Computed values

the [Ni(C2H4O7P2)(H2O)4]²⁻ anion in water (octahedral, triplet, ligand bound by 2 phosphoryl O, protonated at alcohol O; ligand, in any protonation state: 1-hydroxyethane-1,1-diphosphonate) was studied in B3LYP-D4/C-PCM with 12 explicit outer waters, where its mean nickel–phosphoryl oxygen bond length equals 2.056 Å, its mean Ni–O(aqua) distance equals 2.123 Å, its number of hydrogen bonds donated to outer-sphere water molecules equals 5 and its number of H-bonds accepted from outer-shell waters equals 11.